{"compound": "HfTi3Si4", "space_group": "P21/m", "method": "r2SCAN+rVV10", "average DOS within approximately ±0.4 eV of the Fermi level [states/eV per atom]": 0.358}